Computed values

compound & space group & system & theory & frequency of the lowest Γ-point optical mode (negative values denote imaginary frequencies) [cm⁻¹] \\
\hline
GeF$_4$ & I$\bar{4}$3m, No. 217 & at a pressure of 6 GPa & HSE06+D3 & 159.1 \\